DFT results

- NaSr3SiS3 [I-43m, no. 217]: r2SCAN formation energy -1.80 eV per atom
- Cs4Ti3Cl10 [Cmce]: r²SCAN+U shear modulus 9 GPa, Young's modulus 23 GPa
- Ag7MnTiV7O8F32 [P1, no. 1]: r2SCAN formation energy -2.55 eV per atom
- WTeS [Cm, no. 8]: r²SCAN+rVV10 magnetic moment 0.00 μB per atom